DFT results

Compound & Symmetry & Case & Theory & Result \\
\hline
beta-cristobalite SiO2 & I-42d & +1.5% biaxial strain in the (110) plane & GGA-PBEsol & lowest zone-center optical phonon frequency (negative if imaginary) 117.6 1/cm \\
AsBiLa₆O₁₂ & No. 148 & - & SevenNet-l3i5 (machine-learned potential) & volume per atom 17 Å³/atom \\
Zn2Sn2AsSb3 & C2 & - & SevenNet-l3i5 (machine-learned potential) & modulus of rigidity (Hill average) 13.15 GPa; Hill Young's modulus EH 35.86 GPa; Poisson's ratio from the Hill-averaged bulk and shear moduli 0.363; longitudinal sound speed in the polycrystalline material 3.365 km/s; transverse sound velocity vt of the polycrystalline aggregate 1.559 km/s; Debye temperature from elastic constants 166.4 K \\
In4BSb5 & R3m & - & optB86b-vdW & density of electronic states g(E) within roughly 0.2 eV on either side of the Fermi level 0.093 states/eV per atom \\